According to PBE, the zinc-blende gallium nitride (110) surface (F-43m, no. 216) (slab thickness = 6.4 Å) has an IP of 5.67 eV. Experiment gives GaN (P63mc) an ionisation energy of 7.5 eV (p-type; sum of electron affinity and band gap).
At the SevenNet-l3i5 (machine-learned potential) level, ordered Hf0.5Zr0.5O2 (P21, no. 4) shows a volume of 11.5 Å³ per atom.
At the r²SCAN level, a Zr-on-Y substitution in y-yttrium disilicate (1/8 substitution) (remark: doubtful) shows a largest local magnetic moment (spin contribution) of 0.430 μ_B.
According to PBE, the (100) surface of InAl2PAs2 (Imm2) (4.1 Å film) has an IP of 5.54 eV.
According to MACE-MPA-0 (machine-learned potential), Al substituting for W in TaWS4 (P-6m2) (1 in 4) (remark: doubtful: it includes the strain energy of another functional's geometry) has a substitutional energy of 1.04 eV.
At the GFN1-xTB (tight binding) level, ordered Si0.5Ge0.5 (Cmc21, no. 36) shows a volume of 23.2 Å³ per atom.
At the PBEsol level, the (001) surface of BaMoS4 (I41/a) (12.2 Å film) shows a surface energy γ of 0.18 J/m².
At the PBE level, the E-phase TiNiSi (010) surface (slab thickness = 5.5 Å) shows an average nearest-neighbor distance of 2.382 Å, a slab thickness between the outermost nuclei of 3.949 Å and a separation of the closest pair of atoms of 2.264 Å.